Relaxed structures from a DFT study of trisilylamine adsorbed on bare GaN(10-10)

They can include metastable forms and reference structures, such as a clean host or a free molecule. Learned potentials proposed many of the starting structures, and made any amorphous part.

A slab (Ga48H9N49Si3), relaxed in r2SCAN+rVV10 with the first 48 atoms held:
109
Lattice="10.8451 0 0 -4.9375 9.0948 0 0 0 30" pbc="T T F"
N 8.517 0.959 5
N 0.464 2.475 5
N 3.256 3.991 5
N 6.048 5.507 5
N -2.005 7.022 5
N 0.787 8.538 5
Ga 1.319 0.9 5.248
Ga 4.111 2.416 5.248
Ga 6.903 3.932 5.249
Ga -1.15 5.448 5.248
Ga 1.642 6.963 5.248
Ga 4.434 8.479 5.248
Ga 6.825 0.746 5.797
Ga -1.228 2.262 5.797
Ga 1.564 3.777 5.797
Ga 4.356 5.293 5.797
Ga -3.697 6.809 5.797
Ga -0.904 8.325 5.797
N 3.105 0.939 5.881
N 5.897 2.455 5.882
N -2.155 3.97 5.882
N 0.637 5.486 5.881
N 3.429 7.002 5.881
N -4.624 8.518 5.881
N 7.118 0.207 7.729
N -0.935 1.723 7.729
N 1.857 3.238 7.729
N 4.649 4.754 7.729
N -3.404 6.27 7.729
N -0.612 7.786 7.729
Ga -0.011 0.02 7.779
Ga 2.781 1.536 7.779
Ga 5.574 3.052 7.779
Ga -2.48 4.567 7.779
Ga 0.313 6.083 7.779
Ga 3.105 7.599 7.779
N 1.699 0.199 8.649
Ga 8.215 1.515 8.622
N 4.491 1.715 8.649
Ga 0.163 3.03 8.622
N 7.283 3.232 8.65
Ga 2.955 4.546 8.622
N -0.769 4.747 8.649
Ga 5.747 6.062 8.622
N 2.023 6.262 8.649
Ga -2.306 7.577 8.622
N 4.815 7.778 8.649
Ga 0.486 9.093 8.622
Ga 1.406 0.748 10.506
N 8.508 0.95 10.47
Ga 4.201 2.278 10.508
N 0.463 2.473 10.477
Ga 6.973 3.812 10.5
N 3.278 3.997 10.463
Ga -1.083 5.324 10.495
N 6.064 5.519 10.478
Ga 1.71 6.827 10.505
N -2.024 7.014 10.484
Ga 4.512 8.324 10.504
N 0.77 8.533 10.482
Ga 6.803 0.763 11.344
Ga 9.592 2.271 11.322
Ga 1.573 3.811 11.306
N 3.107 0.969 11.384
N 5.916 2.492 11.431
N -2.162 3.993 11.44
Ga 4.366 5.342 11.364
N 0.604 5.496 11.422
Ga 7.127 6.842 11.446
N 3.399 7.025 11.393
Ga -0.953 8.336 11.383
N 6.205 8.543 11.372
N 7.114 0.182 13.227
N 9.894 1.68 13.198
N 1.918 3.217 13.183
N 4.664 4.745 13.199
N -0.638 7.755 13.244
Ga 2.812 1.46 13.311
Ga 5.53 3.042 13.307
Ga -2.488 4.629 13.25
Ga 0.354 6.118 13.298
N 7.425 6.274 13.297
Ga 3.15 7.556 13.324
Ga 5.941 9.013 13.292
Ga 0.184 3.025 13.757
Ga 2.905 4.699 13.844
Ga 5.322 0.113 13.857
Ga 8.181 1.531 13.96
N 1.677 0.234 14.101
N 4.509 1.713 14.14
N 2.016 6.255 14.148
N 4.805 7.794 14.116
N 7.314 3.239 14.249
N -0.727 4.672 14.205
Ga 5.666 6.138 14.245
Ga -2.379 7.676 14.295
H 8.471 0.803 15.644
H 5.7 5.415 15.643
H -2 7.171 15.721
Si 7.506 3.754 15.923
Si -0.564 4.397 15.932
H 0.761 3.683 16.068
H 7.769 5.194 16.071
H -0.086 1.075 16.393
N -1.725 3.181 16.397
Si 9.379 1.516 16.68
H 6.485 3.18 16.824
H -0.586 5.592 16.788
H 8.827 1.014 17.956

A slab (Ga48H9N49Si3), relaxed in r2SCAN+rVV10 with the first 48 atoms held:
109
Lattice="10.8451 0 0 -4.9375 9.0948 0 0 0 30" pbc="T T F"
N 8.517 0.959 5
N 0.464 2.475 5
N 3.256 3.991 5
N 6.048 5.507 5
N -2.005 7.022 5
N 0.787 8.538 5
Ga 1.319 0.9 5.248
Ga 4.111 2.416 5.248
Ga 6.903 3.932 5.249
Ga -1.15 5.448 5.248
Ga 1.642 6.963 5.248
Ga 4.434 8.479 5.248
Ga 6.825 0.746 5.797
Ga -1.228 2.262 5.797
Ga 1.564 3.777 5.797
Ga 4.356 5.293 5.797
Ga -3.697 6.809 5.797
Ga -0.904 8.325 5.797
N 3.105 0.939 5.881
N 5.897 2.455 5.882
N -2.155 3.97 5.882
N 0.637 5.486 5.881
N 3.429 7.002 5.881
N -4.624 8.518 5.881
N 7.118 0.207 7.729
N -0.935 1.723 7.729
N 1.857 3.238 7.729
N 4.649 4.754 7.729
N -3.404 6.27 7.729
N -0.612 7.786 7.729
Ga -0.011 0.02 7.779
Ga 2.781 1.536 7.779
Ga 5.574 3.052 7.779
Ga -2.48 4.567 7.779
Ga 0.313 6.083 7.779
Ga 3.105 7.599 7.779
N 1.699 0.199 8.649
Ga 8.215 1.515 8.622
N 4.491 1.715 8.649
Ga 0.163 3.03 8.622
N 7.283 3.232 8.65
Ga 2.955 4.546 8.622
N -0.769 4.747 8.649
Ga 5.747 6.062 8.622
N 2.023 6.262 8.649
Ga -2.306 7.577 8.622
N 4.815 7.778 8.649
Ga 0.486 9.093 8.622
Ga 1.408 0.762 10.508
N 8.516 0.957 10.477
Ga 4.18 2.296 10.499
N 0.486 2.481 10.463
Ga 6.969 3.809 10.496
N 3.272 4.002 10.478
Ga -1.082 5.311 10.505
N 6.029 5.498 10.484
Ga 1.72 6.808 10.504
N -2.023 7.017 10.482
Ga 4.521 8.327 10.506
N 0.779 8.529 10.47
Ga 6.801 0.754 11.323
Ga -1.219 2.295 11.305
Ga -0.926 8.342 11.343
N 3.124 0.975 11.431
N 5.891 2.477 11.438
Ga 1.574 3.826 11.364
N 8.657 3.98 11.422
Ga 4.335 5.326 11.446
N 0.607 5.509 11.393
Ga 7.1 6.82 11.383
N 3.413 7.027 11.372
N -4.622 8.548 11.385
N 7.103 0.164 13.199
N -0.873 1.701 13.182
Ga 5.564 3.113 13.248
N 1.872 3.229 13.2
N 7.414 6.238 13.244
N -0.615 7.761 13.227
Ga 2.738 1.526 13.307
Ga -2.439 4.601 13.297
N 4.632 4.758 13.296
Ga 0.358 6.04 13.324
Ga 3.15 7.497 13.293
Ga 5.927 9.038 13.311
Ga 8.239 1.508 13.758
Ga 0.113 3.183 13.843
Ga -2.408 7.692 13.857
Ga 5.389 0.016 13.959
N 1.717 0.197 14.14
N -0.776 4.738 14.147
N 2.013 6.279 14.117
N 4.793 7.812 14.101
N 4.522 1.723 14.248
N 7.324 3.155 14.202
Ga 2.873 4.623 14.246
Ga 5.674 6.159 14.295
H 2.915 3.899 15.644
H 0.74 8.382 15.644
H 6.048 5.652 15.723
Si 4.714 2.24 15.921
Si 7.486 2.882 15.93
H 8.811 2.166 16.062
H 4.984 3.681 16.063
N 6.326 1.667 16.398
H 3.029 8.655 16.394
Si 6.586 0.001 16.68
H 3.691 1.672 16.823
H 7.469 4.078 16.784
H 1.097 8.593 17.956

A slab (Ga48H9N49Si3), relaxed in r2SCAN+rVV10 with the first 48 atoms held:
109
Lattice="10.8451 0 0 -4.9375 9.0948 0 0 0 30" pbc="T T F"
N 8.517 0.959 5
N 0.464 2.475 5
N 3.256 3.991 5
N 6.048 5.507 5
N -2.005 7.022 5
N 0.787 8.538 5
Ga 1.319 0.9 5.248
Ga 4.111 2.416 5.248
Ga 6.903 3.932 5.249
Ga -1.15 5.448 5.248
Ga 1.642 6.963 5.248
Ga 4.434 8.479 5.248
Ga 6.825 0.746 5.797
Ga -1.228 2.262 5.797
Ga 1.564 3.777 5.797
Ga 4.356 5.293 5.797
Ga -3.697 6.809 5.797
Ga -0.904 8.325 5.797
N 3.105 0.939 5.881
N 5.897 2.455 5.882
N -2.155 3.97 5.882
N 0.637 5.486 5.881
N 3.429 7.002 5.881
N -4.624 8.518 5.881
N 7.118 0.207 7.729
N -0.935 1.723 7.729
N 1.857 3.238 7.729
N 4.649 4.754 7.729
N -3.404 6.27 7.729
N -0.612 7.786 7.729
Ga -0.011 0.02 7.779
Ga 2.781 1.536 7.779
Ga 5.574 3.052 7.779
Ga -2.48 4.567 7.779
Ga 0.313 6.083 7.779
Ga 3.105 7.599 7.779
N 1.699 0.199 8.649
Ga 8.215 1.515 8.622
N 4.491 1.715 8.649
Ga 0.163 3.03 8.622
N 7.283 3.232 8.65
Ga 2.955 4.546 8.622
N -0.769 4.747 8.649
Ga 5.747 6.062 8.622
N 2.023 6.262 8.649
Ga -2.306 7.577 8.622
N 4.815 7.778 8.649
Ga 0.486 9.093 8.622
Ga 1.394 0.764 10.501
N 8.513 0.958 10.479
Ga 4.185 2.28 10.508
N 0.468 2.482 10.483
Ga 6.977 3.796 10.509
N 3.267 3.998 10.477
Ga -1.077 5.31 10.501
N 6.036 5.502 10.477
Ga 1.715 6.828 10.482
N -2.014 7.022 10.484
Ga 4.509 8.345 10.482
N 0.79 8.541 10.479
Ga -1.251 2.304 11.346
Ga -0.928 8.368 11.344
Ga 6.796 0.8 11.359
N 3.081 0.969 11.4
N 5.876 2.495 11.404
Ga 1.585 3.803 11.377
N -2.167 4.008 11.401
Ga 4.361 5.285 11.427
N 0.645 5.514 11.393
Ga 7.115 6.806 11.378
N 3.426 7.008 11.38
N 6.193 8.527 11.393
Ga 0.045 0.018 13.24
N 7.136 0.171 13.22
N -0.919 1.698 13.223
N 1.888 3.252 13.245
Ga 0.284 6.035 13.241
N 7.412 6.251 13.248
Ga 3.12 7.572 13.166
N -0.6 7.758 13.223
Ga 2.799 1.52 13.337
Ga 5.579 3.044 13.346
Ga 8.369 4.542 13.338
N 4.636 4.781 13.284
Ga 5.358 0.117 13.946
Ga 0.103 3.172 13.851
Ga -2.393 7.704 13.851
Ga 8.153 1.63 13.955
N 1.69 0.192 14.123
N 4.497 1.705 14.116
N 7.29 3.219 14.117
N -0.757 4.751 14.125
N 2.017 6.301 14.165
N 4.784 7.806 14.164
Ga 2.987 4.502 14.272
Ga 5.764 6.014 14.274
H 8.707 0.664 15.582
H 0.926 8.203 15.601
H 3.084 4.186 15.788
H 5.969 5.763 15.794
Si 1.77 6.912 15.752
Si 4.416 8.354 15.752
N 3.229 7.389 16.546
H 5.579 8.589 16.626
H 0.984 6.05 16.657
Si 3.449 6.838 18.198
H 3.429 5.36 18.25
H 4.746 7.36 18.682
H 2.356 7.363 19.052

A slab (Ga48H9N49Si3), relaxed in r2SCAN+rVV10 with the first 48 atoms held:
109
Lattice="10.8451 0 0 -4.9375 9.0948 0 0 0 30" pbc="T T F"
N 8.517 0.959 5
N 0.464 2.475 5
N 3.256 3.991 5
N 6.048 5.507 5
N -2.005 7.022 5
N 0.787 8.538 5
Ga 1.319 0.9 5.248
Ga 4.111 2.416 5.248
Ga 6.903 3.932 5.249
Ga -1.15 5.448 5.248
Ga 1.642 6.963 5.248
Ga 4.434 8.479 5.248
Ga 6.825 0.746 5.797
Ga -1.228 2.262 5.797
Ga 1.564 3.777 5.797
Ga 4.356 5.293 5.797
Ga -3.697 6.809 5.797
Ga -0.904 8.325 5.797
N 3.105 0.939 5.881
N 5.897 2.455 5.882
N -2.155 3.97 5.882
N 0.637 5.486 5.881
N 3.429 7.002 5.881
N -4.624 8.518 5.881
N 7.118 0.207 7.729
N -0.935 1.723 7.729
N 1.857 3.238 7.729
N 4.649 4.754 7.729
N -3.404 6.27 7.729
N -0.612 7.786 7.729
Ga -0.011 0.02 7.779
Ga 2.781 1.536 7.779
Ga 5.574 3.052 7.779
Ga -2.48 4.567 7.779
Ga 0.313 6.083 7.779
Ga 3.105 7.599 7.779
N 1.699 0.199 8.649
Ga 8.215 1.515 8.622
N 4.491 1.715 8.649
Ga 0.163 3.03 8.622
N 7.283 3.232 8.65
Ga 2.955 4.546 8.622
N -0.769 4.747 8.649
Ga 5.747 6.062 8.622
N 2.023 6.262 8.649
Ga -2.306 7.577 8.622
N 4.815 7.778 8.649
Ga 0.486 9.093 8.622
Ga 1.4 0.744 10.506
N 8.5 0.945 10.463
Ga 4.199 2.266 10.504
N 0.466 2.474 10.478
Ga 6.98 3.801 10.506
N 3.268 3.993 10.47
Ga -1.082 5.325 10.495
N 6.062 5.519 10.482
Ga 1.705 6.84 10.499
N -1.987 7.034 10.484
Ga 4.502 8.329 10.508
N 0.769 8.531 10.478
Ga 9.585 2.273 11.305
Ga 1.571 3.803 11.323
Ga 4.354 5.321 11.343
Ga 6.779 0.765 11.364
N 3.094 0.966 11.372
N 5.894 2.492 11.393
N -2.145 4.003 11.422
N 0.622 5.504 11.439
Ga -3.679 6.856 11.383
N 3.388 7.007 11.431
Ga -0.92 8.361 11.446
N 6.195 8.533 11.385
N 7.118 0.19 13.199
N 9.894 1.659 13.182
N 1.902 3.228 13.199
N 4.672 4.744 13.226
Ga 0.267 6.125 13.249
N -3.363 6.275 13.244
Ga 2.843 1.442 13.293
Ga 5.585 2.99 13.324
Ga 8.315 4.552 13.298
Ga 3.136 7.631 13.307
N -0.606 7.802 13.297
Ga -4.901 9.048 13.311
Ga 8.114 1.639 13.843
Ga 0.155 3.008 13.757
Ga 5.706 6.209 13.856
Ga 2.959 4.585 13.959
N 1.682 0.236 14.101
N 4.483 1.732 14.117
N 7.294 3.233 14.148
N 4.807 7.762 14.14
Ga 5.403 0.109 14.246
N -0.728 4.672 14.204
N 1.999 6.242 14.248
Ga -2.348 7.691 14.295
H 3.414 3.949 15.645
H 1.052 8.773 15.642
H -2.131 7.099 15.721
Si -0.584 4.388 15.932
Si 1.462 6.364 15.921
H -0.703 2.887 16.065
H 0.107 6.922 16.064
H 1.943 2.179 16.402
N 1.067 4.7 16.399
Si 2.324 3.578 16.683
H -1.577 5.053 16.787
H 2.496 6.913 16.822
H 3.049 3.772 17.957

A slab (Ga48H9N49Si3), relaxed in r2SCAN+rVV10 with the first 48 atoms held:
109
Lattice="10.8451 0 0 -4.9375 9.0948 0 0 0 30" pbc="T T F"
N 8.517 0.959 5
N 0.464 2.475 5
N 3.256 3.991 5
N 6.048 5.507 5
N -2.005 7.022 5
N 0.787 8.538 5
Ga 1.319 0.9 5.248
Ga 4.111 2.416 5.248
Ga 6.903 3.932 5.249
Ga -1.15 5.448 5.248
Ga 1.642 6.963 5.248
Ga 4.434 8.479 5.248
Ga 6.825 0.746 5.797
Ga -1.228 2.262 5.797
Ga 1.564 3.777 5.797
Ga 4.356 5.293 5.797
Ga -3.697 6.809 5.797
Ga -0.904 8.325 5.797
N 3.105 0.939 5.881
N 5.897 2.455 5.882
N -2.155 3.97 5.882
N 0.637 5.486 5.881
N 3.429 7.002 5.881
N -4.624 8.518 5.881
N 7.118 0.207 7.729
N -0.935 1.723 7.729
N 1.857 3.238 7.729
N 4.649 4.754 7.729
N -3.404 6.27 7.729
N -0.612 7.786 7.729
Ga -0.011 0.02 7.779
Ga 2.781 1.536 7.779
Ga 5.574 3.052 7.779
Ga -2.48 4.567 7.779
Ga 0.313 6.083 7.779
Ga 3.105 7.599 7.779
N 1.699 0.199 8.649
Ga 8.215 1.515 8.622
N 4.491 1.715 8.649
Ga 0.163 3.03 8.622
N 7.283 3.232 8.65
Ga 2.955 4.546 8.622
N -0.769 4.747 8.649
Ga 5.747 6.062 8.622
N 2.023 6.262 8.649
Ga -2.306 7.577 8.622
N 4.815 7.778 8.649
Ga 0.486 9.093 8.622
Ga 1.396 0.757 10.509
N 8.516 0.957 10.478
Ga 4.19 2.27 10.508
N 0.462 2.472 10.482
Ga 6.982 3.787 10.509
N 3.256 3.986 10.476
Ga -1.072 5.305 10.509
N 6.053 5.505 10.476
Ga 1.719 6.824 10.506
N -2.001 7.022 10.482
Ga 4.509 8.339 10.506
N 0.789 8.537 10.478
Ga 1.547 3.808 11.343
Ga 4.341 5.321 11.336
Ga -3.712 6.84 11.343
Ga 6.807 0.778 11.36
N 3.089 0.965 11.404
Ga 9.593 2.291 11.354
N 5.883 2.481 11.398
N -2.168 3.998 11.404
N 0.627 5.513 11.405
N 3.416 7.026 11.404
Ga -0.916 8.362 11.354
N 6.204 8.541 11.406
N 7.128 0.188 13.23
N 9.92 1.701 13.242
N 1.874 3.218 13.246
N 4.662 4.731 13.218
N 7.449 6.245 13.245
N -0.599 7.766 13.242
Ga 2.807 1.506 13.336
Ga 5.593 3.014 13.328
Ga 8.376 4.53 13.336
Ga 0.324 6.058 13.328
Ga 3.115 7.579 13.318
Ga -4.934 9.091 13.328
Ga 5.357 0.131 13.942
Ga 8.141 1.642 13.942
Ga 0.082 3.178 13.863
Ga 2.883 4.695 13.864
Ga 5.661 6.203 13.863
Ga -2.386 7.726 13.863
N 1.695 0.204 14.139
N 4.491 1.722 14.139
N 7.278 3.235 14.138
N -0.771 4.753 14.139
N 2.019 6.271 14.156
N 4.809 7.785 14.157
H 8.509 0.824 15.675
H 0.905 8.468 15.675
H 4.303 5.363 15.882
H 0.753 6.311 16.819
H 5.463 8.876 16.821
Si 1.38 7.642 16.855
N 3.107 7.594 16.925
Si 4.005 9.071 16.856
Si 3.928 6.083 17.134
H 3.045 5.171 17.898
H 5.189 6.334 17.872
H 8.546 0.838 17.999
H 0.869 8.442 17.999
